Within r²SCAN+rVV10 on rescaled rev-vdW-DF2 geometries, interstitial fluorine in the subsurface region of stepped Ir(211) (the most weakly bound atom of an adsorbed layer of 9.6 F atoms/nm² (7 per cell), with the others left on the surface, most stable site 2.15 to 4.3 Å deep) (remark: the same calculation in rev-vdW-DF2 missed its lab check on pure metals) is found to have an energy difference ΔE with respect to F at the surface adsorption site of 6.00 eV.
Within BEEF-vdW on rescaled rev-vdW-DF2 geometries, subsurface interstitial F under the Co/Si-terminated CoSi(100) surface (the most weakly bound atom of an adsorbed layer of 5.1 F atoms/nm² (4 per cell), with the others left on the surface, most stable site up to 2.15 Å deep) (remark: the same calculation in rev-vdW-DF2 missed its lab check on pure metals) is found to have an energy difference ΔE with respect to F at the surface adsorption site of 4.76 eV.